Computed values

DFT (r2SCAN) run on Ag2ZnSiSe4 in I-4 finished: Frohlich coupling (hole) = 0.86, Frohlich coupling (electron) = 0.36